| compound | symmetry | case | functional | result |
|---|---|---|---|---|
| monoclinic lead bismuth tantalum oxide (Pb₂BiTaO₆) | C2/m | (100) in-plane biaxial strain of -3%, no out-of-plane cell relaxation | PBEsol | mean nearest-neighbour distance 2.103 angstrom; minimum first-shell distance around Pb 2.464 angstrom; longest Pb–neighbour distance in the first coordination sphere 2.523 angstrom |
| Pb5Si10C | P3m1 | on the lattice of Sn5Si10C | r2SCAN | mean nearest-neighbour distance 2.373 angstrom; average of the 4 shortest interatomic distances from the Pb site 2.635 angstrom |